compound & symmetry & system & theory & remark & result \\
\hline
O at the coincidence interface of Cu(111) with O-terminated α-quartz SiO2(0001) & - & solute occupying an Cu site 1.4 Å from the interface plane, one per 0.66 nm², surface cells matched 4:1, rotated by 0°, SiO$_{2}$ strained 2.8% and 2.8% & r²SCAN & not checked against measurements; an idealized interface, with no sites tried inside the SiO2 & E$_{seg}$ relative to an interstitial site in bulk Cu (negative if bound) -0.88 eV \\
interstitial H near the interface of amorphous SiO2 on amorphous InGaZnO4 & - & 1.0 Å into the amorphous InGaZnO4 from interface 1, bonded to 1 O at charge +1, bonded to 2 Ga at charge -1 & HISS & one site in one model; one charge is only metastable; the same calculation in HSE06 missed its lab check & ε(+1/0) − E$_{VBM}$, a-InGaZnO$_{4}$ 6.57 eV \\
pseudomorphic Ni film on Pd(110) & - & - & r2SCAN+rVV10 & - & misfit strain ε$_{m}$ of the film, referenced to its own fcc (110) (tensile positive) 12.2 % \\
non-crystalline SiO$_{2}$ carrying 4.1 OH per nm² of surface & - & C atom (in C3H10N, which has no bond to the surface; bonded to 2 H, N and C) of reacted HNEtMe (turned into C3H10N (with H from the slab, with no bond to the surface)), adsorption density 0.69 nm⁻² & r2SCAN ΔSCF on r2SCAN+rVV10 geometries & not checked against measurements; one small patch, and a learned potential made the glass; the surface is metastable, as it has a lower form; other products may be lower & core-level C 1s binding-energy shift (relative to C bonded to 2 H, N and C in gaseous HNEtMe) 0.76 eV; initial-state part of the C 1s shift (relative to C bonded to 2 H, N and C in gaseous HNEtMe) 1.49 eV; final-state (screening) part of the C 1s shift (relative to C bonded to 2 H, N and C in gaseous HNEtMe) -0.73 eV \\
the reaction NH3* + Cl* → NH2* + HCl* on Rh(111) precovered with 6.0 Cl per nm² & - & 1.01 nm² cell & RPBE//rev-vdW-DF2 & not checked against measurements & reaction energy at infinite separation of the adsorbed species 1.41 eV \\
monoclinic hafnium oxide & P2$_{1}$/c, No. 14 & molybdenum-on-hafnium substitution, charge -1, spin 3/2, about C1 symmetry, nucleus: Hf with 7 O at 2.05 to 2.26 Å, 3.38 Å from the atom with the most spin & r2SCAN on HSE06 geometries & hardly checked against measurements for such a metal; the isotropic part lacks core polarization & isotropic component of the ¹⁷⁷Hf hyperfine tensor 4.31 MHz; dipolar ¹⁷⁷Hf hyperfine coupling constant T (A∥ = a$_{iso}$ + 2T) -0.13 MHz \\
aqueous-phase oxidation of the germanium–hydrogen bond of Ge(GeH$_{3}$)$_{2}$F-H, a cluster representing germanium, by peroxyacetic acid & - & extra explicit H2O: 3, etchant: 1 mol/L, reaction type: multistep oxidation & r2SCAN-D4/SMD//B3LYP-D4 & this method missed its lab check; B3LYP-D4 and ωB97M-V disagree, so the saddle may be misplaced; ωB97M-V's barriers for Ge and SiGe are far above those from measured etch rates & largest free energy barrier at 25 °C measured from the reactants or any preceding minimum 61.1 kJ mol⁻¹; log₁₀(k$_{TST}$/s⁻¹) per bond (25 °C, [etchant] = 1 M) 2.1 \\
wz-Al$_{0.67}$Sc$_{0.33}$N with a cation-site La concentration of 16.7% & - & (0001) growth plane, -3% biaxial strain, one quasi-random Al$_{24}$Sc$_{16}$La$_{8}$N$_{48}$ simulation cell, free of domain walls & r²SCAN & the same calculation in r2SCAN+rVV10 missed its lab check & out-of-plane d$_{33}$,f of a substrate-clamped film 8.44 pm/V \\
Si/Ti-terminated Ti$_{5}$Si$_{3}$(0001) with an adlayer of Ti atoms & - & in-plane cell area 1.44 nm² & RPBE//rev-vdW-DF2 & not checked against measurements; its magnetic state may differ from rev-vdW-DF2's & mean formation energy per adsorbate under Ti-rich conditions (μ_Ti of the bulk solid) at 0.7 nm⁻² -0.03 eV; mean formation energy per adsorbate under Ti-rich conditions (μ_Ti of the bulk solid) at 2.8 nm⁻² -0.05 eV; mean formation energy per adsorbate under Ti-rich conditions (μ_Ti of the bulk solid) at 4.2 nm⁻² -0.05 eV; mean formation energy per adsorbate under Ti-rich conditions (μ_Ti of the bulk solid) at 15.3 nm⁻² 0.07 eV; mean formation energy per adsorbate under Ti-rich conditions (μ_Ti of the bulk solid) at 16.0 nm⁻² 0.06 eV \\
AlMe2Cl on the (0001) face of bare Ti & - & not dissociated, surface concentration 0.84E14 cm-2 & vdW-DF2 & the same calculation in r2SCAN+rVV10 missed its lab check; at best metastable, as a reacted form is lower in r2SCAN+rVV10 & E$_{ad}$ with ½ E([AlMe2Cl]2) as the gas-phase reference -0.38 eV \\
dissociative attachment process e + C$_{2}$F$_{4}$ → F⁻ + C$_{2}$F$_{3}$ in the gas phase & - & parent molecule: tetrafluoroethylene & ωB97M-V//ωB97X-D3(BJ) & not checked against measurements & thermochemical reaction threshold ΔE(0 K) 2.16 eV \\
loss of one H atom from adsorbed HCOOH to the Ru(10$\bar{1}$5) surface, leaving COOH* and H* & - & - & optB88-vdW//rev-vdW-DF2 & not checked against measurements & reaction energy at infinite separation of the adsorbed species -0.53 eV \\